First-principles data

* Al1 Ge1 Mn1 O4 (Pnma, No. 62): PBE+U formation energy -2.22 eV/atom
* TlNaCl2 (R-3m): PET-OMAD-S (machine-learned potential) volume 26.6 Å³/atom
* Sc2AlGaO6 (R3), +3.6% biaxial strain in the (0001) plane: PBEsol theoretical smallest direct gap 3.625 eV
* lithium bismuth niobium oxide (Li2BiNbO6) (R3, No. 146): PBE electron effective mass 0.78 m_e